Calculated properties

N at the Cu(111)/Al-terminated wurtzite AlN(0001) coincidence interface, most stable interstitial site, solute density one per 0.72 nm², cells matched 13:9 at the surfaces, in-plane twist 13.9°, AlN strains -2.2% and -2.2% by r2SCAN (remark: not checked against measurements; an idealized interface, with no sites tried inside the AlN) -> segregation energy from an interstitial site in bulk Cu (negative if bound) -1.82 eV